Simulation summary

With r2SCAN+rVV10, we obtain for H1 In2 Se6 Ta3 in P3̄c1, #165 a calculated band gap of 0.0 eV.